Computed values

Compound  Case  Theory  Remark  Gibbs energy ΔG of transition state 2 (transfer of hydrogen) relative to the infinitely separated reactants at 25 °C [kJ mol⁻¹]
cleavage of the Si–O bond in Si(CH₃)(OH)₂-OSi(OH)₃, a molecular model of low-k organosilicate glass, by the H₂F₃⁻ ion in water  with 3 extra explicit water molecules and 1 M etchant, via an associative route  PBE0-D3(BJ)/SMD//B3LYP-D4  this method missed its lab check; in ωB97M-V/SMD it lies below a neighboring minimum, so is no barrier from that side  48.5